Calculated properties

Mg3HfBe2B26 [P-1] | DFT-r2SCAN | magnetic moment: 0.0 μB/atom